{"formula": "CH3OH* → CH2OH* + H* on Ru(10-15)", "xc": "harmonic transition-state theory on r2SCAN+rVV10//rev-vdW-DF2", "remark": "the same calculation in rev-vdW-DF2 missed its lab check on barriers", "log₁₀ of the forward rate constant k_f (s⁻¹) at 200 °C": 9.3, "log₁₀ of the forward rate constant k_f (s⁻¹) at 300 °C": 9.7, "log₁₀ of the forward rate constant k_f (s⁻¹) at 400 °C": 10.0, "log10 of the backward rate constant in site⁻¹ s⁻¹ at 300 °C and unit coverages": 4.8, "log10 of the reactive sticking coefficient at 300 °C": 0.0}
{"formula": "surface step CCCCHO* + O* → CCCCO* + OH* on the (110) face of molybdenum", "xc": "harmonic transition-state theory on rev-vdW-DF2", "remark": "this method missed its lab check on barriers", "log10 of the forward rate constant in s⁻¹ at 200 °C, per site at unit coverages": -7.1, "log10 of the forward rate constant in s⁻¹ at 300 °C, per site at unit coverages": -3.6, "log10 of the forward rate constant in s⁻¹ at 400 °C, per site at unit coverages": -1.0, "log10 of the backward rate constant in site⁻¹ s⁻¹ at 300 °C and unit coverages": 8.2}